First-principles data

We ran r2SCAN on the calcium hafnium fluoride CaHfF<sub>6</sub> (P-31c) and found that its calculated direct band gap is 8.54 eV. When Ta3As2O10F (C2) is calculated with r²SCAN+rVV10, the shear modulus G is 37 GPa and the modulus of elasticity in tension is 92 GPa. We ran r2SCAN on the barium gallium silicide Ba<sub>3</sub>Ga<sub>4</sub>Si<sub>2</sub> (P-62m) and found that its volume per atom is 27.5 Å^3/atom. We ran r²SCAN+U on Fe<sub>8</sub>Ge<sub>3</sub>O<sub>16</sub> (P1) and found that its net magnetization is 0.00 μ_B/atom. We ran r2SCAN on Sc6ZnSiO2 (Fm-3m) and found that its shear modulus G is 72 GPa and its modulus of elasticity in tension is 179 GPa. We ran PBE0 on BiSbF<sub>6</sub> (P1) and found that its calculated direct band gap is 6.79 eV, its mass per unit volume is 5.44 g/cm3 and its formation energy with respect to competing phases is 25 meV per atom. When the magnesium cobalt silicide MgCoSi (P-62m) is calculated with a learned potential, on a structure that the potential relaxed and DFT didn't, the volume after relaxation with a machine-learning interatomic potential instead of DFT is 13.81 Å^3/atom, the MLIP formation energy (MLIP-relaxed structure, no DFT relaxation) is -0.231 eV/atom and the energy relative to competing phases from a machine-learning potential, on a geometry optimized with the potential but not with DFT is 141 meV per atom. We ran HSE06 on the calcium tungsten oxide CaW<sub>2</sub>O<sub>7</sub> (Cmc2<sub>1</sub>) and found that its calculated direct band gap is 3.61 eV. We ran r²SCAN+U on Cs3NiO4 (Pnma) and found that its mass per unit volume is 4.70 g/cm3 and its formation energy with respect to competing phases is 107 meV per atom. When the potassium cobalt hydride K<sub>2</sub>CoH<sub>7</sub> (P4<sub>2</sub>nm) is calculated with HSE06, the calculated energy band gap is 4.69 eV. We ran PBE on the rubidium iridium oxide Rb<sub>3</sub>IrO<sub>4</sub> (I4/mmm) and found that its net magnetization is 0.00 μ_B/atom. When the potassium lithium gallium fluoride K<sub>2</sub>LiGaF<sub>6</sub> (Fm-3m) is calculated with r2SCAN, the calculated direct band gap is 7.59 eV. When Ba<sub>2</sub>CuSi<sub>2</sub>O<sub>7</sub> (P-42<sub>1</sub>m) is calculated with r2SCAN (remark: the magnetic order is undecided), the largest local moment is 0.68 μB, the saturation magnetic polarisation J<sub>s</sub> is 0.00 T and the min(E<sub>non</sub>-FM) − E<sub>FM</sub> is -6 meV per magnetic atom. When CsK2CuO2 (P42/m) is calculated with r2SCAN, the mass per unit volume is 3.64 g/cm3, the formation energy with respect to competing phases is 29 meV per atom and the E<sub>coh</sub> is 3.14 eV/atom. We ran PBE on intermetallic SrPb (Cmcm) and found that its mass per unit volume is 6.54 g/cm3, its formation energy with respect to competing phases is -50 meV per atom, its E<sub>coh</sub> is 2.83 eV/atom and its DOS at E<sub>F</sub> is 0.44 per eV per atom. We ran r²SCAN+U on crednerite CuMnO<sub>2</sub> and found that its calculated energy band gap is 0.75 eV. When the scandium osmium boride ScOs<sub>3</sub>B<sub>4</sub> (P6<sub>3</sub>/m) is calculated with r2SCAN, the net magnetization is 0.00 μ_B/atom. When Zr2ZnB2 (P6_3/mmc, no. 194) is calculated with r2SCAN, the shear modulus G is 109 GPa and the modulus of elasticity in tension is 259 GPa. We ran r2SCAN on Sr<sub>3</sub>W<sub>2</sub>O<sub>8</sub>F<sub>2</sub> (P-1) and found that its net magnetization is 0.00 μ_B/atom. We ran r2SCAN on the lithium nickel copper nitride Li<sub>4</sub>NiCuN<sub>2</sub> (P6/mmm) (remark: the magnetic order is undecided) and found that its largest local moment is 0.69 μB, its saturation magnetic polarisation J<sub>s</sub> is 0.14 T, its abs(P(E<sub>F</sub>)) is 92 % and its min(E<sub>non</sub>-FM) − E<sub>FM</sub> is 3 meV per magnetic atom. When InTeCl (P2<sub>1</sub>/c) is calculated with r²SCAN+rVV10, the volume per atom is 31.5 Å^3/atom. When IrSBr (P-3) is calculated with HSE06, the calculated energy band gap is 2.13 eV. When LaCrO3 (Pnma, #62) (double counting: following, kelvin: 600) is calculated with PBEsol+DMFT at 600 K, paramagnetic, the DMFT bandgap E<sub>g</sub> in the PM phase is 2.5 eV, the largest persistent on-site moment along one axis in the paramagnetic DMFT solution is 2.9 μB and the maximum root-mean-square z component of the instantaneous local moment in DMFT is 3.02 μB. In experiments on LaCrO3 (orthorhombic, Pnma), the optical gap is 3.4 eV (optical measurement). We ran r2SCAN on the lanthanum titanium tantalum oxide LaTiTaO<sub>6</sub> (Cc) and found that its mass per unit volume is 6.69 g/cm3, its formation energy with respect to competing phases is 23 meV per atom and its E<sub>coh</sub> is 7.19 eV/atom.